compound & symmetry & case & method & computed band gap [eV] \\
\hline
TiCu3 & I4/mmm & on the lattice of TiAl3 & HSE12s & 0.00 \\
CaMg6La & P-6m2 & - & AM05 & 0.00 \\
tetragonal BaZnAgGe2 & I-4m2, tetragonal & - & GGA-PBEsol & 0.00 \\
trigonal GaSiO3 & P-31m, trigonal & - & r2SCAN+D4 & 4.67 \\